tetragonal ZrTiGe2Sb2 (space group P4mm, #99)
functional: r2SCAN
plasma frequency: 4.07 eV
Fermi-surface rms average of v_F: 5.91 ×10⁵ m/s
product of electrical resistivity ρ and carrier mean free path λ: 18.6 ×10⁻¹⁶ Ω m²
lowest plasma frequency ω_p: 2.28 eV
Drude plasma energy (maximum over directions): 4.72 eV
ρλ product along the best axis: 14.0 ×10⁻¹⁶ Ω m²

monoclinic Li3Mg2USe6 (space group C2/m, #12)
functional: r2SCAN
electron effective mass along the b axis: 5.1 m_0
electron m* at 10° relative to the a–b plane normal: 5.1 m_0
m_e* at 10° from a: 9.3 m_0